Simulation summary

| Crystal | Symmetry | Case | Functional | Result |
|---|---|---|---|---|
| Ir2PdGa3 (110) surface | P4/mmm, tetragonal | 6.2 Å film | HSE06 | DOS within ~0.2 eV of EF 0.391 states/eV per atom |
| ScSb3Se4Te2 | Pm, monoclinic | - | r2SCAN+D3(BJ)-ATM+SOC | direction-averaged hole mass mh (harmonic mean) 0.220 m_0 |